| Formula | Space group | Method | Result |
|---|---|---|---|
| ZrNiAl(10-11) surface | P-62m | DFT (r2SCAN) | CO adsorption energy (r2SCAN) -3.15 eV |
| Na3LaTa4O12F2 | R-3m | r2SCAN (on a learned potential's structures, which DFT didn't relax again where its forces were small, with any size correction from that potential's own relaxations) | Em (O vacancy, 3D) 1.55 eV |